Calculated properties

## TiAl₅ [C2/m]
DFT (LDA) results
density of states within about 0.4 eV of the Fermi energy: 0.636 states/eV per atom

## Co₂Pt₂PdNi [P4mm], substitutional Ru impurity at the Co site (next to 4 Co and 8 Pt), 12.5% Ru
DFT (r2SCAN) results
density of states within about 0.4 eV of the Fermi energy: 0.942 states/eV per atom
spin polarisation near the Fermi level: -59.06 %
total spin magnetic moment of the cell: 22.99 Bohr magnetons
largest on-site spin moment: 2.237 Bohr magnetons

## GeSi₉C₂ [Pmm2]
OFR2 results
density of states within about 0.4 eV of the Fermi energy: 0.053 states/eV per atom

## CaBi [P4/mmm], neutral Bi vacancy defect, 32-atom cell
DFT (LDA) results
density of states within about 0.4 eV of the Fermi energy: 0.402 states/eV per atom

## ZrMo₃S₈ [P6̄m2]
rVV10 results
density of states within about 0.4 eV of the Fermi energy: 0.153 states/eV per atom

## MgCoB [P4/nmm], neutral Co vacancy defect, 24-atom cell
r2SCAN-L results
density of states within about 0.4 eV of the Fermi energy: 0.321 states/eV per atom

## NbWS₃Te [Pmm2], substitutional Sb impurity at the W site (10-fold site), 1 in 4
hybrid DFT (HSE06) results
density of states within about 0.4 eV of the Fermi energy: 0.270 states/eV per atom

## Ta₂Nb₂MoSe₁₀ [Cm], substitutional Bi impurity at the Se site (site 8 of 10), 1 in 30
SOGGA results
density of states within about 0.4 eV of the Fermi energy: 0.563 states/eV per atom

## Sc2TeSe [R3m]
r2SCAN+SOC results
density of states within about 0.4 eV of the Fermi energy: 0.461 states/eV per atom

## Sc₂Ni₆B [Fm3̄m], substitutional Ga impurity at the B site, 1 in 4
mBEEF results
remark: doubtful: the average over energy may be far from the value at the Fermi level itself, and can even change the other way
density of states within about 0.4 eV of the Fermi energy: 0.485 states/eV per atom

## FePdNi₂N [P4/mmm], substitutional P impurity at the N site, 1 in 6
DFT (PBEsol) results
density of states within about 0.4 eV of the Fermi energy: 0.947 states/eV per atom
spin polarisation near the Fermi level: -42.78 %
total spin magnetic moment of the cell: 20.71 Bohr magnetons
largest on-site spin moment: 2.616 Bohr magnetons

## CaMg₈Al₄ [C2/m]
r2SCAN-L results
density of states within about 0.4 eV of the Fermi energy: 0.395 states/eV per atom